Computed values

formula & symmetry & case & functional & remark & result \\
\hline
an extra Sr atom in organosilicate glass (SiCOH) with one methyl group to three Si & - & charge 0, mean over cells' lowest sites & r2SCAN & this method missed its lab check; the glass is a bond-switching model & distance from Sr to its nearest neighbor 2.26 angstrom \\
GaN(10-10) with one NH2 on each surface Ga atom and one H on each surface N atom & - & C atom (in C6H18HfN3; bonded to 3 H and N; one of 6 alike) of the adsorbed product of the step N-H* + Hf(NMe2)4 → N-Hf(NMe2)3* + HNMe2, θ = 1.01 nm⁻² & PBEsol ΔSCF on r2SCAN+rVV10 geometries & its lab check passed, but had no case like this; the product may have lower forms & C 1s core ionization energy (relative to the vacuum level of the surface with no adsorbate, calibrated using one experimental peak) 289.34 eV \\
anatase titania & - & Mg_Ti, net spin moment: 1 μB for charge +1, 0 μB for charge 0 & HSE06 & the same atoms are lower as another defect; the host also self-traps holes; such energies were too low in their lab check & vertical valence-band-to-defect transition energy, initial charge +1 2.39 eV \\
the reaction CH3NCCH* → CH2NCCH* + H* on Al/Cu-terminated θ-CuAl2(101) & - & - & optB88-vdW//rev-vdW-DF2 & the same calculation in rev-vdW-DF2 missed its lab check & activation energy from the adsorbed reactant 1.20 eV \\
4H-carborundum & - & substitutional B on the Si site neighboring substitutional vanadium on the Si site, 4H polytype, charge 0, on the Si site with 4 C at 1.89 to 1.90 Å and the Si site with 4 C at 1.88 to 1.89 Å, atom: B with 4 C at 1.74 to 1.82 Å, part of the defect & r2SCAN ΔSCF & such values missed their lab check, which had only other elements & B 1s XPS chemical shift vs. B on the Si site (q = -1) 0.56 eV; initial-state B 1s binding-energy shift with respect to the B_Si defect with charge -1 0.60 eV; final-state contribution to the B 1s core-level shift relative to B on the Si site in charge state -1 -0.04 eV \\
Ni(PF3)4* → Ni(PF3)3* + PF3* on PF3-precovered (1.9 nm⁻²) Ni/Si-terminated NiSi(111) & - & lateral cell area: 1.54 nm² & optB88-vdW//rev-vdW-DF2 & the same calculation in rev-vdW-DF2 missed its lab check on clean surfaces' barriers; the clean surface was searched harder than the layer & difference in gas-referenced transition-state energy between the covered and clean surfaces (covered − clean) -0.12 eV \\
a bilayer of GaSe-type Ga2SSe (Se-Ga-Ga-S from the bottom) on GaSe in AbbA BccB stacking & - & sites lettered from the bottom, anions in capitals, strained to a common lattice & rev-vdW-DF2 & not checked against measurements & Ev vs. top-surface vacuum level -6.000 eV; CBM energy referenced to the top-surface vacuum level -4.520 eV \\
hafnon (hafnium orthosilicate) & - & Cu_Hf, charge 0, spin 3/2, about Cs symmetry, nucleus: O with 1 Si at 1.62 Å, 1 Cu at 2.18 Å and 1 Hf at 2.21 Å, 2.18 Å from the atom with the most spin, mean of 2 alike & HSE06 & a lower, rearranged state exists; the ground state is unsure & isotropic ¹⁷O hyperfine constant A_iso -16.8 MHz; anisotropic part b of the ¹⁷O hyperfine interaction (A∥ = a_iso + 2b) -3.72 MHz; nuclear quadrupole coupling constant of ¹⁷O 3.87 MHz; ηQ 0.84; net unpaired spin inside the atomic Voronoi polyhedron 0.070 electrons; s-orbital spin population in the atom's PAW sphere 0.007 electrons \\
reaction Co(iPr-dad)2(g) + 8 SiH2Cl2(g) → CoSi2(s) + 6 SiCl2(g) + 6 C2H2(g) + 4 HCN(g) + 14 H2(g) + 4 HCl(g) & - & iPr-dad: 1,4-diisopropyl-1,4-diazabutadiene & r2SCAN+rVV10//rev-vdW-DF2 & this method missed its lab check, putting depositions too far uphill & E_elec(products) − E_elec(reactants) 38.14 eV; free energy of reaction, ΔGr, at 200 °C and a partial pressure of 1 bar for each gas 17.87 eV; free energy of reaction, ΔGr, at 300 °C and a partial pressure of 1 bar for each gas 14.31 eV; free energy of reaction, ΔGr, at 400 °C and a partial pressure of 1 bar for each gas 10.73 eV \\
low-density a-InGaZnO4 model with ρ = 5.24 g·cm⁻³ & - & Zn atom (bonded to 4 O; 2.52 Å from the defect) at interstitial H (charge +1; as a hydroxyl; nearest metals Zn at 2.5 Å, In at 2.7 Å, Zn at 3.0 Å, Zn at 3.1 Å and Ga at 3.4 Å) & LAK on r2SCAN geometries & such values missed their lab check; a learned potential made the glass; includes a lasting rearrangement of the glass & C_Q(⁶⁷Zn) 19.5 MHz \\
oxidation of the In–P bond in the InP cluster model In(OH)2(H2O)-PH2 by H2O2 in aqueous solution & - & 1 M etchant, 2 extra explicit solvent waters, competing path to the lowest found, oxidation in multiple steps & ωB97M-V/C-PCM//B3LYP-D4 & this method missed its lab check; probably too high, as this functional overestimates saddles with a long O-O bond; the metal has fewer neighbors than in many solids, so may react far more easily than its film; the metal may hold too few waters; ωB97M-V's barriers on metals are below measured ones & largest free energy barrier at 25 °C measured from the reactants or any preceding minimum 141.5 kJ mol⁻¹ \\
Zn-doped InAlP2 (P-4m2, 1.4×10²¹ cm⁻³, 12.5% of In sites substituted) & - & chemically ordered alloy, periodic neutral impurities, r2SCAN lattice of the undoped host, spin-orbit coupling neglected & TASK on r2SCAN geometries & not checked against measurements & height of the valence-band maximum (VBM) above the Fermi energy 0.284 eV; εc − εF 2.853 eV \\
amorphous In-Ga-Zn oxide (In:Ga:Zn = 1:3:6) & - & Zn atom (bonded to 4 O at 1.97 to 2.09 Å), defect-free, quenched sample 8 & LAK on r2SCAN geometries & such values missed their lab check; a learned potential made the glass & C_Q(⁶⁷Zn) 18.0 MHz \\
the reaction Si2H6* → 2 SiH3* on Si-terminated NiSi2(111) precovered with 1.7 PF3 per nm² & - & 1.15 nm² cell & rev-vdW-DF2 & this method missed its lab check on clean surfaces' barriers; an adsorbed state may be short-lived; only an estimate, as no saddle converged & Ea of the reverse step, with the products adsorbed apart as the reference 1.89 eV \\
zinc telluride & F-43m, cubic & P_Te, net charge -1 e & r2SCAN & - & P off-centering distance d_off 0.01 angstrom \\
short-circuited W(110)/Pca2_1-HfO2(001)/W(110) heterostructure & - & 8 cation planes thick, bcc W strained to fit the film, abrupt single-domain model, polarization counted from cubic fluorite, with 1/2 N added for each outermost cation at its top interface, at the top electrode & RPBE on r2SCAN+rVV10 geometries & the same calculation in r2SCAN+rVV10 missed its lab check; includes any change in the interface's bonding & n-type Schottky barrier for P away from the electrode relative to P toward it -0.04 eV \\
reaction Rh(MeCp)* + H* → Rh* + MeCpH* on Rh(100) & - & MeCpH: 1-methylcyclopentadiene & harmonic transition-state theory on r2SCAN+rVV10//rev-vdW-DF2 & the same calculation in rev-vdW-DF2 missed its lab check on barriers; the saddle is only one stage's, and another may be higher; the barrier may be far too high, as the path may not begin at the reactant's lowest pose; DFT didn't follow the whole path & log10 of the reverse rate coefficient in s⁻¹ per surface site at 300 °C, for unit coverages of the reacting species 6.5 \\
isolated Ti adatom on Ni(111) under 1.5% biaxial tensile strain & - & - & RPBE & the same calculation in r2SCAN+rVV10 missed its lab check on metal adatoms & energy change on adsorbing an isolated atom on the surface (negative if bound) -4.908 eV \\
corundum (aluminium oxide) & - & Ni_Al, net spin moment: 2 μB for charge -1, 1 μB for charge -2 & DD-r2SCAN + one-dimensional multiphonon theory with HSE06 coupling & other routes probably dominate; depends on where the coupling is taken; such values missed their lab check badly, and real capture can be far faster & electron capture cross section by direct multiphonon emission at 300 K for the defect in charge state -1 4e-19 cm² \\
β-Si3N4(0001) with 6.0 NH2 and 6.0 NH per nm² & - & band of the antisymmetric C-H stretch of CH3 bonded to N (the higher in wavenumber of 2 such; 2 modes per cell) at the reacting site before the step N-Hf(NH2)(NMe2)2* + NH3 → N-Hf(NH2)2(NMe2)* + HNMe2 (earlier: Hf(NMe2)4 binds at N-H and loses NMe2 as HNMe2, then NH3 replaces the grafted group's NMe2 with NH2, releasing HNMe2), 1.5 nm² cell & r2SCAN+rVV10 & - & mean internuclear distance r of the bonds taking part in the stretch 1.095 angstrom; Cartesian IFC between the bonded atoms in the bond direction 29.3 eV/Å² \\
ZrSi2 & Cmcm & free-standing 1.1 nm thick (001) film, 6 atomic layers, 300 K, current along [1-10] & PBEsol on rescaled r2SCAN geometries & not checked against measurements & ballistic conductance per unit width G/W 3.87 G₀/nm; conductance per unit cross-section in the ballistic limit 0.275 ×10¹⁵ S/m²; Sharvin conductance per unit area relative to the bulk value 1.14; (σ/τ)/(σ/τ)_bulk at equal constant τ 1.12 \\
second intermediate that forms as H3PO4 cleaves the Si–N bond of an aqueous SiF3-N(SiH3)2 cluster representing silicon nitride & - & no further explicit waters, etchant at 1 mol/L, associative path; at this point: adduct & B3LYP-D4/C-PCM & - & d(Si–N) for the bond to the leaving group 1.959 angstrom; new Si–O bond length 1.669 angstrom; angle between the newly bound group and the leaving group at the reaction center 86 ° \\
zinc-blende SiGe & - & nearest-neighbor P_Ge–O_i pair, an ordered alloy, charge 0, spin 1/2, about Cs symmetry, nucleus: Si with 4 Ge at 2.40 to 2.41 Å, 5.94 Å from the atom with the most spin, mean of 2 alike & HSE06 & this charge is never the stable one; probably depends on the cell's size; sensitive to the k-mesh; the isotropic part lacks core polarization & isotropic ²⁹Si hyperfine parameter A_iso -21.0 MHz; anisotropic ²⁹Si hyperfine constant b (A∥ = a + 2b) -0.92 MHz \\
hydroxylated monoclinic HfO2(-111) with 2.3 terminal and 2.3 bridging OH/nm² & - & reaction O-H* + Ru(EtCp)2 → O-Ru(EtCp)* + EtCpH (first ligand exchange), lateral cell area of 1.31 nm² & r2SCAN+rVV10 & this method missed its lab check on barriers; the path ends above the lowest product, and the step's own rise may be far lower; the reference surface relaxed to a lower form & effective energy barrier including the desorption step (largest climb from any state to any later state) 2.99 eV \\